beta-trisilicon tetranitride, platinum interstitial defect, total magnetic moment 0 μB for q = +2 and 1 μB for q = +1
functional: DFT-r2SCAN
remark: the spin is unsure; a lower electronic state was found; such values missed their lab check
relaxation energy in charge state +2, from the equilibrium geometry of charge state +1: 0.85 eV
dimensionless Huang–Rhys coupling constant S for the defect relaxing in charge state +2 from its charge +1 geometry: 14
ħΩ (charge +2, +2/+1 configuration coordinate): 52 meV
relaxation energy in charge state +1, from the equilibrium geometry of charge state +2: 0.96 eV
dimensionless Huang–Rhys coupling constant S for the defect relaxing in charge state +1 from its charge +2 geometry: 17
ħΩ (charge +1, +2/+1 configuration coordinate): 48 meV

low-density a-InGaZnO₄ (ρ = 5.53 g/cm³), O atom (bonded to 1 In, 1 Ga and 1 Zn; 3.74 Å from the defect) at interstitial H (charge +1; as a hydroxyl; nearest metals Zn at 2.4 Å, Ga at 2.5 Å, Ga at 2.5 Å, In at 2.6 Å and In at 3.0 Å)
functional: DFT-r2SCAN
remark: such values missed their lab check; a learned potential made the glass
C_Q(¹⁷O): 5.79 MHz
EFG tensor asymmetry: 0.22

alpha-quartz silicon(IV) oxide (space group P3₂21), fluorine incorporated on the oxygen sublattice, net magnetization 1 μB (q = 0), 0 μB (q = -1), metastable geometry for q = -1
functional: DFT-r2SCAN
remark: one charge is never the lowest (negative U); such energies were too low in their lab check
E_abs for electron photoemission to the conduction band from q = -1 (vertical): 2.95 eV
Eem for hole capture at q = -1 (vertical, if radiative): 3.66 eV

hydroxylated (1̄11) face of monoclinic-phase HfO₂ bearing 2.3 terminal and 2.3 bridging OH groups per square nanometer, C atom (in C3H8HfN; bonded to 3 H and C) of the adsorbed product of the step O-H* + (O)2Hf(NEtMe)2* → (O)3Hf(NEtMe)* + HNEtMe (earlier: Hf(NEtMe)4 binds at O-H and loses NEtMe as HNEtMe, then the grafted group loses NEtMe as HNEtMe to another O-H), θ = 0.76 nm⁻²
functional: PBEsol ΔSCF on r2SCAN+rVV10 geometries
remark: not checked against measurements; the product may have lower forms
C 1s core-level shift (CLS) relative to the C atom with 3 H and one C as nearest neighbors in the free Hf(NEtMe)4 molecule: -0.06 eV

wet-etch step in which acid hydrolysis with H₃O⁺(aq) breaks the B-O bond of B(OH)₂-OSi(OH)₃ (model cluster for borosilicate glass), 3 additional explicit H₂O, etchant at 1 mol L⁻¹, associative reaction path
functional: ωB97M-V/SMD//B3LYP-D4
remark: this method missed its lab check; probably too high, as the hydronium must stay beside the bond
gas-phase electronic term ΔE‡_gas of the Gibbs energy of activation at 25 °C: -32.2 kJ/mol
solvation part of ΔG_act (continuum model, T = 25 °C): 36.8 kJ/mol
ΔZPE‡ at 25 °C: 9.2 kJ/mol
thermal enthalpy component of the free energy barrier at 25 °C: -6.3 kJ/mol
−TΔS‡ at 25 °C: 68.0 kJ/mol

(NH₂ + H)/Si(100)-(2×1) at one pair per dimer with all NH₂ along the same edge of the row, reaction N-H* + SiH(NMe2)3 → N-SiH(NMe2)2* + HNMe2 (first ligand exchange), simulation cell of area 1.18 nm²
functional: HSE06-D3(BJ)//r2SCAN+rVV10
remark: its k-points omit Γ, so the gap may be too wide
computed E_gap (thin slab, incl. surface states, before reaction): 1.96 eV
highest occupied level of the slab relative to the vacuum level before the reaction: -4.82 eV
energy of the slab's lowest unoccupied state relative to the vacuum level before reaction: -2.85 eV
computed HOMO–LUMO gap of the thin slab at the TS (including surface states): 1.89 eV
computed final-state band gap Eg of the thin slab (with surface states, without any gas-phase product): 1.99 eV
ε_HOMO of the product slab relative to the vacuum level after removal of any volatile product: -4.67 eV

gaseous HfCp(OH)3
functional: PBE0-D3(BJ)
minimum Hf-C distance from the central atom to a ligand: 2.514 Å
maximum Hf-C distance between the central atom and its ligands: 2.521 Å
d(Hf-O), centre to ligand: 1.936 Å
q(Hf) of the central atom, IAO: 1.55 e
q(Hf) of the central atom from Bader analysis: 2.59 e

amorphous In-Ga-Zn-O (In:Ga:Zn = 1:1:4), O atom (bonded to 2 In and 1 Zn at 1.93 to 2.12 Å), quenched structure 1, no defects
functional: LAK on r2SCAN geometries
remark: such values missed their lab check; a learned potential made the glass
C_Q(¹⁷O): 4.15 MHz

loss of one Br atom from adsorbed BHBr to the Mo(110) surface, leaving BH* and Br*
functional: RPBE//rev-vdW-DF2
activation energy (Ea) relative to the adsorbed reactant state: 0.20 eV

loss of one H atom from adsorbed CH₂C(CH)OH to the Ru(101̄1) surface, leaving CH₂C(CH)O* and H*
functional: RPBE//rev-vdW-DF2
remark: not checked against measurements
ΔE_rxn (species adsorbed separately): -0.30 eV

single gas-phase pair of neutral Nb and Re atoms, lowest state found, referenced to the free atoms
functional: scalar-relativistic r2SCAN
remark: not checked against measurements; lacks spin-orbit coupling, which matters here
pair potential V(r) at r = 1.1 Å: 129.3 eV
pair potential V(r) at r = 1.2 Å: 75.78 eV
pair potential V(r) at r = 1.3 Å: 42.86 eV
pair potential V(r) at r = 1.4 Å: 22.60 eV
pair potential V(r) at r = 1.5 Å: 10.29 eV
pair potential V(r) at r = 1.6 Å: 3.016 eV

oxygen vacancy in TiN(001)/a-ZrO₂/TiN(001) stack with 5.2 extra O atoms per nm², at interface 2, 2.0 Å away from the last atomic plane of the electrode, bonded to 1×Ti and 2×Zr, 8.6×10¹³ cm⁻²
functional: DFT-r2SCAN
remark: one site in one model; the defect moves or rebonds away from this site; includes another atom's leaving its site
Bader charge transfer from defect to electrode, in electrons gained by the electrode: 1.02
minimum Ti–Zr separation across the vacancy: 3.45 Å

free-standing β-Ga₂O₃ (001) slab (C2/m phase) with 6 cation layers, indices based on a 12.2 × 3.0 × 5.8 Å unit cell, 2×1 supercell, coverage of 1 H₂O per 37 Å² on each side
functional: PBEsol on r2SCAN+rVV10 geometries
remark: not checked against measurements; sensitive to the arrangement of H
magnitude of the vacuum-level step across the film: 0.00 eV

native oxide of Co metal (wurtzite CoO(0001) model, 5.7 bridging OH groups per nm²), H2O adsorbed on a full inhibitor layer of aniline (bound by aniline + OH* → C6H6N* + H2O; 3.6 per nm²), 10 Pa gas pressure, 1.40 nm² cell
functional: transition-state theory on optB88-vdW//r2SCAN+rVV10
remark: r2SCAN+rVV10 missed its lab check on layers' densities and losses; includes a rearrangement of the surface; this method nearly closes the oxide's gap
log10 of the equilibrium fractional coverage by the intact molecule at 250 °C, ignoring reactions: -5.4